Computed values

dimerized Si(100)-(2×1) surface saturated with one H atom per dimer atom, bis(cyclopentadienyl)dimethylhafnium adsorbed, cell footprint 1.18 nm² by transition-state theory on ωB97M-V//r²SCAN+rVV10 (remark: not checked against measurements) → base-10 logarithm of the rate constant for desorption of the intact molecule in s⁻¹ at 150 °C 10.5, base-10 logarithm of the rate constant for desorption of the intact molecule in s⁻¹ at 250 °C 11.9, base-10 logarithm of the rate constant for desorption of the intact molecule in s⁻¹ at 350 °C 12.8
adatom-bearing Ru(0001), reaction Ru(CO)3* → Ru(CO)3(g) at the added Ru atom (originally bonded to 3 Ru), simulation cell with a 1.57 nm² cross-section parallel to the surface by rev-vdW-DF2//r²SCAN+rVV10 (remark: not checked against measurements; a state may be metastable; its electronic state is in doubt) → etch product desorption energy 3.81 eV
clean W(110), MoO2Cl2 adsorbed on a full inhibitor layer of aniline (bound by aniline → C6H6N* + ½ H2; 2.0 per nm²), less one molecule per cell,, cell footprint 1.48 nm² by transition-state theory on optB88-vdW//r²SCAN+rVV10 (remark: not checked against measurements; with estimated vibrations) → Arrhenius desorption activation energy of the intact molecule at 400 °C 4.40 eV, base-10 logarithm of the rate constant for desorption of the intact molecule in s⁻¹ at 250 °C -24.4, base-10 logarithm of the rate constant for desorption of the intact molecule in s⁻¹ at 400 °C -14.9, base-10 logarithm of the rate constant for desorption of the intact molecule in s⁻¹ at 550 °C -9.0
splitting of chemisorbed CH3CH into adsorbed CH2CH and a hydrogen adatom on Si-terminated CoSi2(111) by harmonic transition-state theory on RPBE//rev-vdW-DF2 → lg(k_fwd/s⁻¹) at 200 °C 1.1, lg(k_fwd/s⁻¹) at 300 °C 3.1, lg(k_fwd/s⁻¹) at 400 °C 4.5, common logarithm of the rate constant of the back reaction in s⁻¹ per site, at 300 °C and unit coverages 3.9
strontium platinum silicide SrPtSi (P2_13, no. 198), crystal structure from r2SCAN by r²SCAN → ρ₀ × λ, isotropic constant electron mean free path 40.5 ×10⁻¹⁶ Ω m²
wurtzite GaN (P63mc), Ti on Ga's site, charge 0, spin 1/2, about Cs symmetry, nucleus: Ga with 4 N at 1.94 to 1.95 Å, 3.2 Å from the atom with the most spin, mean of 2 alike by DD-PBE0 on HSE06 geometries (remark: the isotropic part lacks core polarization) → isotropic hyperfine parameter a(⁶⁹Ga) 57.4 MHz, ⁶⁹Ga anisotropic hyperfine parameter b (A∥ = a + 2b) 2.11 MHz
amorphous Ta2O5 with 4.7 OH/nm², reaction C4H12NSi* + H2 → C4H13NSi + H* at a full inhibitor layer of bis(dimethylamino)dimethylsilane (bound by SiMe2(NMe2)2 + H* → SiC4H12N* + C2H7N; 3.1 per nm²), cell footprint 1.27 nm², gas pressure set to 10 Pa by transition-state theory on HSE06-D3(BJ)//r²SCAN+rVV10 (remark: r2SCAN+rVV10 missed its lab check on layers' densities and losses; from a constrained structure, not a true saddle; one patch of a glass that a learned potential made; the slab has a lower form; with estimated vibrations) → log10 of the rate constant from the adsorbed state in s⁻¹ at 250 °C -13.6
wurtzite indium mononitride, Mg substitutional on In (Mg_In), q = -1, w/o free-carrier scattering, directional avg. by PBEsol (partly with r²SCAN force constants) + T-matrix and Boltzmann transport (remark: the same calculation in r2SCAN missed its lab check on dopants that give free carriers; the defect's scattering is probably a little low; the host's gap nearly or wholly closes in this functional) → κ_lat(300 K) at a defect concentration of 1×10¹⁷ cm⁻³ 112 W m⁻¹ K⁻¹, lattice thermal conductivity (LTC) with 1 × 10^18 defects/cm^3 at T = 300 K 110 W m⁻¹ K⁻¹, phonon thermal conductivity at 300 K and a defect density of 1 × 10¹⁹ cm⁻³ 99.3 W m⁻¹ K⁻¹, lattice thermal conductivity κL (300 K, 1e20 defects/cm³) 64.9 W m⁻¹ K⁻¹, κL at 300 K with 1 × 10²¹ defects/cm³ 26.4 W m⁻¹ K⁻¹
silanol-terminated SiO2 (α-cristobalite, (101) face) with 4.9 single ≡Si–OH sites per nm², C atom (in C12H31MoN4; bonded to N and 3 C; C-N 1.48 Å, C-C 1.52 to 1.53 Å) of the adsorbed product of the step O-H* + Mo(NtBu)2(NMe2)2 → O-Mo(NtBu)(NHtBu)(NMe2)2*, surface coverage 0.61 nm⁻² by HSE06 ΔSCF on r²SCAN+rVV10 geometries (remark: not checked against measurements; the product may have lower forms) → core-level C 1s binding-energy shift (relative to C bonded to N and 3 C in gaseous Mo(NtBu)2(NMe2)2) 0.10 eV
gaseous Al(vinyl)2, name: divinylaluminium by ωB97M-V//ωB97X-D3(BJ) (remark: not checked against measurements) → vertical ionization energy 7.03 eV, first adiabatic ionization energy 6.11 eV, vertical electron affinity 0.78 eV, EA (adiabatic) 1.21 eV, negative-ion vertical detachment energy 1.50 eV
MgF2 bulk phase (P42/mnm), etch reaction MgF2(s) + 2 NH3(g) → MgF2(NH3)2(g) by RPBE//r²SCAN+rVV10 (remark: only r2SCAN+rVV10 has a lab check's verdict) → total reaction energy per atom removed 1.24 eV
wurtzite-phase Al0.67Sc0.33N(0001) layer between two aluminum (111) contacts held at the same potential, 8 cation planes thick, ordered alloy with zigzag chains of the rarer cation, fcc Al strained to fit the film, abrupt single-domain model, with 1/3 F added for each outermost cation at its top interface, polarized toward the top interface by LDA on r²SCAN+rVV10 geometries (remark: not checked against measurements; an electrode reconstructed; an electrode reconstructed in the reference capacitor) → ΔΦBn (top interface, vs. stoichiometric interface) -0.41 eV
reaction NiCp2(g) + 4 SiH2I2(g) → NiSi2(s) + 2 CpH(g) + 2 SiI4(g) + 3 H2(g) by RPBE//rev-vdW-DF2 (remark: this method missed its lab check, putting depositions too far uphill) → electronic energy of reaction -1.65 eV, reaction free energy at 200 °C with each gas at 1 bar -2.34 eV, reaction free energy at 300 °C with each gas at 1 bar -2.49 eV, reaction free energy at 400 °C with each gas at 1 bar -2.64 eV
monoclinic (P21/c) Hf0.5Zr0.5O2 with Ta on 6.25% of cation sites and N on 3.12% of anion sites, fully relaxed, single Hf15Zr15Ta2O62N2 SQS by r²SCAN+rVV10 → average effective coordination number of O 3.4, average bond length of O 2.130 Å, average effective coordination number of N 3.7, average bond length of N 2.122 Å
a single Mo adatom on monolayer 1T-HfS2 by transition-state theory on HSE06//r²SCAN+rVV10 with r²SCAN+rVV10's prefactor (remark: the same calculation in r2SCAN+rVV10 missed its lab check on barriers; assumes that the spin changes freely along the path) → site-to-site jump frequency per path along the easiest direction at 25 °C 5.6e-12 s⁻¹, site-to-site jump frequency per path along the easiest direction at 100 °C 3.9e-07 s⁻¹, site-to-site jump frequency per path along the easiest direction at 250 °C 0.13 s⁻¹, site-to-site jump frequency per path along the easiest direction at 400 °C 140 s⁻¹
H2 on the hydroxylated (-111) facet of monoclinic-phase HfO2 bearing both terminal (2.3 nm⁻²) and bridging (2.3 nm⁻²) OH, intact molecule, surface coverage 0.76 nm^-2 by r²SCAN+rVV10 → deformation energy of the surface 0.01 eV, deformation energy of the adsorbate 0.00 eV, interaction energy of the deformed adsorbate and surface -0.21 eV, adsorption energy contribution from nonlocal vdW correlation -0.06 eV, zero-point energy change upon adsorption (ΔZPE) 0.10 eV, highest normal-mode wavenumber of the adsorbate in the harmonic approximation 4243 cm-1
gas-phase dissociative ionization e⁻ + SnMe(OH)3 → Sn(OH)3⁺ + CH3 + 2 e⁻ by PBE0-D3(BJ)//ωB97X-D3(BJ) (remark: not checked against measurements) → thermodynamic energy threshold E_thr at 0 K 10.89 eV
a free-standing (100) film of 3 cation layers cut from anatase (I41/amd) TiO2, bare by r²SCAN+rVV10 (remark: the same calculation in HSE06 missed its lab check; it may have no barrier to the lower form; only metastable; the k-mesh can miss a band edge) → bulk-referenced ionization potential (average of the two surfaces) 7.07 eV
wurtzite AlN (P63mc), C on Al's site, charge -1, C relaxed off the site, no free-carrier scattering, 1e20 defects/cm³, averaged over directions by HSE06 (partly with r²SCAN force constants) + T-matrix and Boltzmann transport (remark: the same calculation in r2SCAN missed its lab check on dopants that give free carriers; the defect's scattering is probably a little low) → relative decrease in lattice thermal conductivity κL at 300 K 48 %, excess thermal resistivity at 300 K 2.7 m K/kW
reaction Mo((CH3)3CN)2(N(CH3)2)2(NH3)* → Mo((CH3)3CN)2(N(CH3)2)2* + NH3* on Mo/N-terminated β-Mo2N(001) by RPBE//rev-vdW-DF2 (remark: this method puts whole depositions too far uphill; the program warned about an electronic state) → ΔEr (each adsorbed species calculated separately) -1.16 eV
beta-Ga2O3 (C2/m), vacancy of Ga, on the Ga site with 4 O neighbours at a mean 1.84 Å, net spin 1 μB at charge 0 and 2 μB at charge -1, in a metastable form at charge 0 by HISS (remark: one charge is never the lowest (negative U); may be a broken-symmetry spin state; the host also self-traps holes; such values missed their lab check) → Eem^vert (h⁺ capture, initial q = -1) 0.34 eV, Franck-Condon photoionization energy for hole release from charge 0 3.34 eV
amorphous InGaZnO4 (cooled at 3 K/ps), Zn atom (bonded to 4 O; 3.95 Å from the defect) at an O vacancy (charge 0; the missing O was bonded to 2 In and 1 Ga; nearest metals Ga at 1.5 Å, In at 1.8 Å, In at 2.4 Å, Zn at 3.2 Å and Zn at 3.2 Å) by r²SCAN (remark: not checked against measurements; a learned potential made the glass; with the core hole its sign may differ) → ΔEB(Zn 1s, initial state) with respect to the pristine-film Zn average 0.46 eV, initial-state ΔBE(Zn 1s) vs. the same atom without the defect 0.00 eV
NHNH on the (211) surface of rhodium by RPBE//rev-vdW-DF2 (remark: the same calculation in rev-vdW-DF2 missed its lab check on binding energies) → harmonic Gibbs free energy of adsorption at 10 Pa and 200 °C -0.15 eV, harmonic Gibbs free energy of adsorption at 10 Pa and 300 °C 0.12 eV, harmonic Gibbs free energy of adsorption at 10 Pa and 400 °C 0.39 eV
gas-phase dissociation WO2H(OiPr)⁻ → WO2(OiPr) + H⁻ by ωB97M-V//ωB97X-D3(BJ) (remark: not checked against measurements) → D(0 K) 3.94 eV
amorphous indium gallium zinc oxide with an atomic ratio of In:Ga:Zn = 3:1:1, Zn atom (bonded to 4 O at 1.92 to 2.03 Å), pristine, quenched model 3 by r²SCAN (remark: such values missed their lab check; a learned potential made the glass; the sign means little, as η is near 1) → ⁶⁷Zn quadrupole coupling constant (C_Q) -11.7 MHz, EFG asymmetry parameter η 0.96
amorphous Ga-Zn mixed oxide with a molar Ga-to-Zn ratio of 5:1, Zn atom (bonded to 4 O; 2.94 Å from the defect) at interstitial H (charge -1; as H on metal; nearest metals Ga at 1.7 Å, Ga at 2.0 Å, Ga at 2.5 Å, Zn at 2.9 Å and Ga at 3.1 Å) by HSE06 on r²SCAN geometries (remark: such values missed their lab check; a learned potential made the glass; usually not the lowest form at this charge) → ⁶⁷Zn quadrupole coupling constant (C_Q) -24.7 MHz
4H-carborundum (P6_3mc, no. 186), vacancy–F defect pair (V_Si–F_C), on the hexagonal site of Si and the quasi-cubic site of C, magnetic moment 1 μB at charge -2 and 0 μB at charge -3, metastable configuration at charge -3 by r²SCAN (remark: such energies were too low in their lab check) → optical ionization energy (vertical) for electron detrapping from charge -3 0.42 eV, Eem^vert (h⁺ capture, initial q = -3) 2.18 eV
antiperovskite Ni3InN, crystal structure from r2SCAN by HSE06 + Boltzmann transport with a constant relaxation time (remark: the same calculation in r2SCAN missed its lab check on Hall coefficients for a constant mean free path) → ordinary RH at 295 K (low-field limit, negative if electron-like) 6.23 ×10⁻¹⁰ m³/C
gaseous In(NCO), name: (isocyanato)indium by ωB97M-V//ωB97X-D3(BJ) → energy change of the cation on relaxation from the neutral geometry -0.31 eV, ΔE_relax (anion, neutral geometry → anion geometry) -0.11 eV
single Ti atom adsorbed on Pt(111) by r²SCAN+rVV10 (remark: the program warned about an electronic state) → nearest-neighbour distance to Pt at the preferred adsorption site 2.33 Å, height above the topmost atom of the clean surface at the most stable adsorption site 1.64 Å, Bader charge at the preferred adsorption site 1.46 e, absolute Hirshfeld spin moment of the adatom at its most stable site 0.00 μB, hcp versus fcc hollow energy difference, hcp minus fcc -0.029 eV
second transition state in the aqueous cleavage of the Ga-N bond of Ga(OH)2(H2O)-NHGa(OH)2(H2O) (a cluster model of GaN) by HO2⁻ (keeping its O-O bond), 3 further explicit waters, etchant at 1 mol/L, a path on which the metal first binds the new group; at this point: Ga-N breaks by B3LYP-D4/C-PCM → Ga–N distance to the leaving group 3.032 Å, absolute value of the imaginary frequency 112 cm-1
gaseous Mo(PF3)3, name: tris(trifluorophosphine)molybdenum by ωB97M-V without VV10//ωB97X-D3(BJ) (remark: not checked against measurements) → mean static electronic polarizability volume α′ 16.3 Å^3